First-principles data

1. rhombohedral MgAg2Ga2 [R-3m]: DFT-r2SCAN mean Bader charge on magnesium atoms 1.58 e, mean Bader charge on silver atoms -0.42 e, mean Bader charge on gallium atoms -0.37 e
2. trigonal YMgAu2Ga2 [P-3m1]: DFT-r2SCAN mean Bader charge on yttrium atoms 1.78 e, mean Bader charge on magnesium atoms 1.62 e, mean Bader charge on gold atoms -1.64 e, mean Bader charge on gallium atoms -0.06 e
3. rhombohedral Cs4OsO6 [R-3c]: DFT-r2SCAN mean Bader charge on cesium atoms 0.87 e, mean Bader charge on osmium atoms 2.91 e, mean Bader charge on oxygen atoms -1.07 e
4. CeNiV2O8 [P-3m1]: r²SCAN+U mean Bader charge on cerium atoms 2.49 e, mean Bader charge on nickel atoms 1.37 e, mean Bader charge on vanadium atoms 2.27 e, mean Bader charge on oxygen atoms -1.05 e